Simulation summary

Crystal; Case; Theory; Remark; Energy of removal at the most favourable site found, using surface ligands where any are needed [eV]
H-terminated Si(110) (one H per top Si atom) with 9.6 H per nm² additionally adsorbed; removal of one surface atom as SiH4(g), 1.25 nm^2 surface supercell; r²SCAN+rVV10; "not checked against measurements; a rebuilt layer, which a real surface needn't reach; an upper bound"; 0.64